With r2SCAN with semicore states, we obtain for an O atom (bonded to 1 In, 1 Ga and 1 Zn at 1.84 to 2.05 Å) in underdense amorphous InGaZnO4 of density 5.24 g/cm³ (no defects, quench #7) (remark: such values missed their lab check; a learned potential made the glass) a ¹⁷O C_Q of 4.83 MHz.